DFT results

Crystal  Symmetry  Theory  Unscreened Drude plasma frequency ħω_p [eV]  Smallest eigenvalue of the unscreened plasma frequency tensor [eV]  Lowest plasmon excitation energy [eV]  −ε<sub>1</sub>/ε<sub>2</sub> at 633 nm  Solar absorptance of an opaque sample [%]  Luminous transmittance of a 10 nm thick film [%]
Y2FeCoSi2  P-4m2  DFT (r2SCAN)  3.24  2.72  16.18  0.11  50  40